Simulation summary

Q: What does r²SCANh give for Ga2SiS (I-42d)?
A: The net magnetic moment is 0.00 μB per atom.